When Rh(CH2CHCH)(CO)2 adsorbed on Al/Rh-terminated RhAl(110) is calculated with rev-vdW-DF2, the shortest Rh–Al bond length between adsorbate and surface is 2.43 angstrom, the shortest bond from adsorbate Rh to surface Rh is 2.78 angstrom, the shortest C–Rh bond length between adsorbate and surface is 2.06 angstrom, the largest Rh-C bond length inside the adsorbate is 2.10 angstrom, the longest C-C bond length in the adsorbate is 1.46 angstrom and the largest C-O bond length inside the adsorbate is 1.18 angstrom.